First-principles data

At the DFT (PBEsol) level, W2IrNi (Pmm2) (-1.5% uniaxial strain along [100]) shows an atomic volume of 13.8 Å^3/atom. At the SevenNet-l3i5 (machine-learned potential) level, LaInCN2O2 (P3m1) shows a lowest zone-center optical phonon frequency (negative if imaginary) of 80.45 cm^-1. According to HISS, InPb<sub>2</sub>O<sub>3</sub>F (P4/nmm) has a calculated energy gap of 3.44 eV. According to vdW-DF2, RhMo<sub>2</sub>Ti<sub>2</sub> (I4/mmm) has an electronic density of states near the Fermi level (within about 0.2 eV) of 0.513 states/eV per atom. According to DFT (PBEsol), Ni<sub>4</sub>BP (P4/mmm) has a bulk elastic modulus of 228 GPa. At the HSE06 hybrid DFT level, Sr<sub>3</sub>SSe<sub>2</sub> (P-3m1) shows a formation energy from the elements of -2.28 eV/atom. At the MACE-MPA-0 (machine-learned potential) level, AlPdLa (P-6m2) shows a lowest zone-center optical phonon frequency (negative if imaginary) of 86.31 cm^-1. According to DFT (PBEsol), Mg2SbAs3 (C2) (remark: doubtful) has an ε<sub>s</sub> of 18.5. According to BEEF-vdW, Rb2Ga2SiGe (P-6m2) (remark: without LO-TO splitting) has a highest optical phonon frequency at Γ of 318 cm^-1. According to TM, LuMgNO (P4/mmm) has a calculated minimum direct band gap of 0.869 eV. At the optB88-vdW level, AgAuMg<sub>2</sub> (P4/mmm) shows an atomic volume of 18.2 Å^3/atom. At the DFT (PBEsol) level, PdVSi<sub>2</sub> (P4/mmm) shows a lowest zone-center optical phonon frequency (negative if imaginary) of 53.35 cm^-1. According to DFT (PBEsol), LuKFr<sub>2</sub>I<sub>6</sub> (Fm-3m) (remark: without LO-TO splitting) has a highest optical phonon frequency at Γ of 148 cm^-1. At the PET-OMat-S (machine-learned potential) level, TiWRu2 (Cmcm) (remark: without LO-TO splitting) shows a highest optical phonon frequency at Γ of 277 cm^-1. According to HSE06 hybrid DFT, SnMn<sub>2</sub>CdO<sub>6</sub> (R3) has a lowest zone-center optical phonon frequency (negative if imaginary) of 122.5 cm^-1. At the HSEsol level, Zn<sub>5</sub>MgO<sub>6</sub> (P-3m1) (P = 6 GPa) shows an atomic volume of 9.2 Å^3/atom.